monoclinic MnAg4Au4Cu2 (Cm, #8)
functional: HSE06
DOS near E_F (about ±0.4 eV): 0.235 states/eV per atom
spin polarization P close to the Fermi level: -5.08 %
highest spin magnetic moment among all atomic sites: 4.520 μB

Cu2SiTe4 (I-42m), I substituting for Te, 5% I
functional: r2SCAN
DOS near E_F (about ±0.4 eV): 0.588 states/eV per atom

tetragonal NpSbSe (P4/nmm, #129), iodine on the selenium site, 1 out of 8
functional: LDA
DOS near E_F (about ±0.4 eV): 2.229 states/eV per atom
spin polarization P close to the Fermi level: 89.22 %
M_tot per cell: 30.98 μB
highest spin magnetic moment among all atomic sites: 3.615 μB

La2Au3Al4Si2 (Cmmm), neutral La interstitial, 33-atom cell
functional: PBEsol
DOS near E_F (about ±0.4 eV): 0.335 states/eV per atom

YIrBi (P31m), neutral Y interstitial, 27-atom cell
functional: r2SCAN-L
DOS near E_F (about ±0.4 eV): 0.439 states/eV per atom

monoclinic YbH2O2Cl (P2_1/m, #11), sulfur on the chlorine site, 1 out of 4
functional: OFR2
DOS near E_F (about ±0.4 eV): 0.136 states/eV per atom

Sc3Fe7Ga2 (C2/m)
functional: r2SCAN
DOS near E_F (about ±0.4 eV): 0.632 states/eV per atom
spin polarization P close to the Fermi level: -33.20 %
highest spin magnetic moment among all atomic sites: 2.518 μB

monoclinic Co4Si5 (P2_1/m, #11), manganese on the cobalt site (site 2 of 4), 1 out of 16
functional: PBEsol
DOS near E_F (about ±0.4 eV): 0.451 states/eV per atom
spin polarization P close to the Fermi level: -4.90 %
M_tot per cell: 0.996 μB
highest spin magnetic moment among all atomic sites: 0.892 μB

Ti7NbN8 (R-3m), H substituting for N (site 2 of 4), 4.17% H
functional: PBEsol
DOS near E_F (about ±0.4 eV): 0.408 states/eV per atom

Mo7CrN8 (P3m1), Bi substituting for Mo (site 3 of 3), 1 in 14
functional: r2SCAN+rVV10
DOS near E_F (about ±0.4 eV): 0.379 states/eV per atom
spin polarization P close to the Fermi level: -16.48 %
M_tot per cell: 4.091 μB
highest spin magnetic moment among all atomic sites: 2.116 μB

ZrPdSb (Pnma)
functional: mBEEF
DOS near E_F (about ±0.4 eV): 0.466 states/eV per atom

InGaS2 (I4/mcm)
functional: AM05
remark: doubtful: the average over energy may be far from the value at the Fermi level itself, and can even change the other way
DOS near E_F (about ±0.4 eV): 0.112 states/eV per atom

orthorhombic BaSrFeO4 (Cmcm, #63), neutral strontium vacancy, 28-atom supercell
functional: HSE06
DOS near E_F (about ±0.4 eV): 0.058 states/eV per atom
spin polarization P close to the Fermi level: 61.53 %
M_tot per cell: 14 μB
highest spin magnetic moment among all atomic sites: 3.284 μB

hexagonal Ni5Ge3 (P6_3/mcm, #193), neutral interstitial nickel, 32-atom supercell
functional: r2SCAN
DOS near E_F (about ±0.4 eV): 0.441 states/eV per atom

ScPdNiSi3 (C2/m), Ag substituting for Pd, 1 in 8
functional: r2SCAN+SOC
DOS near E_F (about ±0.4 eV): 0.370 states/eV per atom

orthorhombic TiMo5IrAg (Pmm2, #25), magnesium on the silver site, 1 out of 4
functional: PBEsol
DOS near E_F (about ±0.4 eV): 0.982 states/eV per atom

orthorhombic Ru6Al5P (Immm, #71), neutral aluminum vacancy (site 1 of 3), 24-atom supercell
functional: optB88-vdW
DOS near E_F (about ±0.4 eV): 0.726 states/eV per atom

monoclinic Ti2NbMoSe8 (Cm, #8), neutral selenium vacancy (site 7 of 8), 24-atom supercell
functional: rMS-RPBEl
DOS near E_F (about ±0.4 eV): 0.500 states/eV per atom
M_tot per cell: 0.001 μB
highest spin magnetic moment among all atomic sites: 0.003 μB

orthorhombic IrPd5 (Amm2, #38)
functional: MS-PBEl
DOS near E_F (about ±0.4 eV): 1.690 states/eV per atom

tetragonal UNiGa5 (P4/mmm, #123)
functional: PBEsol
remark: not the ground state
DOS near E_F (about ±0.4 eV): 0.970 states/eV per atom
spin polarization P close to the Fermi level: 36.13 %
highest spin magnetic moment among all atomic sites: 1.021 μB

triclinic La4InCl5 (P-1, #2), sulfur on the chlorine site (site 2 of 3), 1 out of 20
functional: LDA
DOS near E_F (about ±0.4 eV): 0.444 states/eV per atom

trigonal Mo2V2S3Te5 (P3m1, #156)
functional: TASK
DOS near E_F (about ±0.4 eV): 0.176 states/eV per atom
spin polarization P close to the Fermi level: 30.94 %
highest spin magnetic moment among all atomic sites: 1.448 μB

trigonal Zn2Al3 (P-3m1, #164), neutral boron in an interstitial position, 35-atom supercell
functional: MVS
DOS near E_F (about ±0.4 eV): 0.295 states/eV per atom

WRu3Ge4 (R3), neutral Ru-on-W antisite, 32-atom cell
functional: HSE06
DOS near E_F (about ±0.4 eV): 0.384 states/eV per atom

tetragonal LaSnSe (I4/mmm, #139), neutral tin vacancy, 30-atom supercell
functional: PBEsol
DOS near E_F (about ±0.4 eV): 0.605 states/eV per atom

rock-salt yttrium monophosphide, tellurium on the phosphorus site, 1 out of 16
functional: LDA
DOS near E_F (about ±0.4 eV): 0.137 states/eV per atom

Fe3Al (Fm-3m)
functional: HSE06
DOS near E_F (about ±0.4 eV): 0.477 states/eV per atom
spin polarization P close to the Fermi level: -52.07 %
highest spin magnetic moment among all atomic sites: 3.180 μB
experimental value: ordered moment 1.46 μB (D03, for Fe, Fe1 site)

orthorhombic WIr2Rh (Amm2, #38), neutral tungsten vacancy (site 1 of 2), 32-atom supercell
functional: PBEsol
DOS near E_F (about ±0.4 eV): 0.607 states/eV per atom

tetragonal BaCa4Pd5 (P4/mmm, #123), gold on the palladium site (13-fold site), 1 out of 20
functional: r2SCAN+rVV10
DOS near E_F (about ±0.4 eV): 0.304 states/eV per atom

monoclinic AsS (arsenic monosulfide) (C2/m, #12), neutral sulfur vacancy, 36-atom supercell
functional: LDA
DOS near E_F (about ±0.4 eV): 0.186 states/eV per atom

C15 TiCo2, iridium on the cobalt site, 1 out of 16
functional: AM05
DOS near E_F (about ±0.4 eV): 1.429 states/eV per atom

rhombohedral CuCo3Ni2S8 (R3m, #160), manganese on the nickel site (4-fold site), 1 out of 4
functional: r2SCAN
remark: doubtful
DOS near E_F (about ±0.4 eV): 0.344 states/eV per atom
spin polarization P close to the Fermi level: 24.16 %
M_tot per cell: 3.068 μB
highest spin magnetic moment among all atomic sites: 3.889 μB